An ordered monolayer of the thiol C18H38S (R-SH → RS* + ½ H2, R = octadecyl) on bare Ni(111) (3.85 molecules per nm², 1 per cell) was studied in optB88-vdW on rev-vdW-DF2 geometries (remark: not checked against measurements; uncertain by about 0.2 μB), where its adsorption-induced change in the spin magnetic moment of the ferromagnetic slab equals -0.4 μB per molecule.